* orthorhombic Ba5Hf3C2O10 in Pmma: r2SCAN calculated density 6.88 g/cm³, E_hull (compound itself excluded from the hull) 44 meV per atom, cohesive energy (E_coh) 6.66 eV/atom
* orthorhombic Na3SF in Pnma: r2SCAN calculated density 2.33 g/cm³, cohesive energy (E_coh) 3.33 eV/atom
* monoclinic K2La2Zr3O10 in P21/c: r2SCAN calculated density 5.10 g/cm³, E_hull (compound itself excluded from the hull) 17 meV per atom, cohesive energy (E_coh) 6.65 eV/atom
* KBaRh3PtBi4 in P-1: r²SCAN+rVV10 calculated density 10.22 g/cm³, E_hull (compound itself excluded from the hull) 62 meV per atom, cohesive energy (E_coh) 4.08 eV/atom, DOS(EF) 0.55 per eV per atom